DFT results

compound & space group & functional & remark & result & expt. \\
\hline
Ir2PdNiSiGe3 & Pm & MACE-MPA-0 (machine-learned potential) & - & isotropic shear modulus μ (Hill approximation) 61.62 GPa; VRH Young's modulus 162.9 GPa; ω_max(Γ) of the simulation cell 335.7 cm^-1; mixing energy relative to Ir2PdNiSi4 and Ir2PdNiGe4 in the Pm structure -2.342 meV per atom; ν_VRH 0.322; longitudinal wave velocity of the polycrystalline aggregate 4.632 km/s & - \\
ordered Na0.5Li0.5CuSe & P4mm & DFT-PBEsol & - & isotropic shear modulus μ (Hill approximation) 18.99 GPa; VRH Young's modulus 48.87 GPa; elastic stiffness constant C11 102.8 GPa; elastic stiffness constant C12 12.45 GPa & - \\
ordered Zr0.5Ti0.5Se0.5S2.5 & Pm & PET-OMAD-S+D3(BJ) (machine-learned potential) & - & isotropic shear modulus μ (Hill approximation) 25.30 GPa; VRH Young's modulus 65.01 GPa; ν_VRH 0.285 & - \\
ordered Cs0.25Rb0.75F & Pm-3m & DFT-PBEsol & - & isotropic shear modulus μ (Hill approximation) 13.16 GPa; VRH Young's modulus 34.10 GPa; ω_max(Γ) of the simulation cell 186.1 cm^-1; mixing energy relative to RbF and CsF in the Fm-3m structure 11.41 meV per atom; ν_VRH 0.296; longitudinal wave velocity of the polycrystalline aggregate 3.309 km/s & - \\
Na2K2HCl3 & I4/mmm & MACE-MPA-0 (machine-learned potential) & - & isotropic shear modulus μ (Hill approximation) 10.27 GPa; VRH Young's modulus 25.75 GPa; ω_max(Γ) of the simulation cell 808.8 cm^-1; ν_VRH 0.254; longitudinal wave velocity of the polycrystalline aggregate 4.127 km/s; polycrystalline shear wave velocity 2.370 km/s & - \\
Cd2AsCl & R3m & DFT-PBEsol & doubtful & isotropic shear modulus μ (Hill approximation) 9.99 GPa; VRH Young's modulus 27.25 GPa; elastic stiffness constant C11 71.55 GPa; elastic stiffness constant C12 43.02 GPa; elastic stiffness constant C13 16.95 GPa; elastic stiffness constant C33 35.53 GPa & - \\
MgMn6Al3As3 & P-6m2 & PET-OMat-S (machine-learned potential) & - & isotropic shear modulus μ (Hill approximation) 70.81 GPa; VRH Young's modulus 173.8 GPa; elastic stiffness constant C11 234.7 GPa; elastic stiffness constant C12 86.43 GPa; elastic stiffness constant C13 26.74 GPa; elastic stiffness constant C33 216.4 GPa & - \\
LaLu2YO6 & Pm & SevenNet-l3i5+D3(BJ) (machine-learned potential) & - & isotropic shear modulus μ (Hill approximation) 46.78 GPa; VRH Young's modulus 126.1 GPa; ω_max(Γ) of the simulation cell 601.1 cm^-1; mixing energy relative to La3YO6 and Lu3YO6 in the Pm structure 22.28 meV per atom; ν_VRH 0.347; longitudinal wave velocity of the polycrystalline aggregate 4.960 km/s & - \\
face-centered cubic aluminium & - & MACE-MPA-0 (machine-learned potential) & - & isotropic shear modulus μ (Hill approximation) 27.56 GPa; VRH Young's modulus 74.34 GPa; elastic stiffness constant C11 115.0 GPa; elastic stiffness constant C12 65.06 GPa; elastic stiffness constant C44 29.42 GPa; ν_VRH 0.348 & shear modulus 26 GPa (typical value), Young's modulus 70 GPa (fcc), C11 108 GPa (fcc, single crystal, 298 K), C12 61.3 GPa (cubic, single crystal, 298 K), C44 28.5 GPa (single crystal, 293 K, ultrasonic), Poisson's ratio 0.34 (bulk) \\
Ge2NPO & Cc & DFT-PBEsol & - & isotropic shear modulus μ (Hill approximation) 38.24 GPa; VRH Young's modulus 90.83 GPa; ν_VRH 0.188; longitudinal wave velocity of the polycrystalline aggregate 4.890 km/s; polycrystalline shear wave velocity 3.032 km/s & - \\
CrReO4 & P-43m & DFT (r2SCAN) & - & isotropic shear modulus μ (Hill approximation) 15.04 GPa; VRH Young's modulus 42.68 GPa; elastic stiffness constant C11 103.6 GPa; elastic stiffness constant C12 79.87 GPa; elastic stiffness constant C44 17.60 GPa; ν_VRH 0.419 & - \\
ordered AlAs0.75P0.25 & P-43m & GFN1-xTB (tight binding) & - & isotropic shear modulus μ (Hill approximation) 30.44 GPa; VRH Young's modulus 79.52 GPa; ω_max(Γ) of the simulation cell 386.2 cm^-1; mixing energy relative to AlP and AlAs in the F-43m structure -20.06 meV per atom; ν_VRH 0.306; empirically predicted hardness H_V 4.596 GPa & - \\